Calculated properties

AlAs(111)A/AlP(111)B interface, fit 3 by HSE06 (remark: not checked against measurements) -> VBO (AlAs − AlP) 0.64 eV, CBO (AlAs − AlP) 0.36 eV
monolayer phosphorene on Mo(111) by r²SCAN+rVV10 with HSE06 band edges (remark: the sheet didn't stay whole; this method failed a lab check: a barrier's change between two contacts, against spectra) -> n-type SBH 0.802 eV, p-type SBH 0.715 eV